monoclinic ordered HfSTe0.25Se0.75 in Cm | MACE-MPA-0 (machine-learned potential) (remark: doubtful: it includes the strain energy of another functional's geometry) | ΔE_mix vs. P21/m HfSSe and P21/m HfSTe: 1.135 meV per atom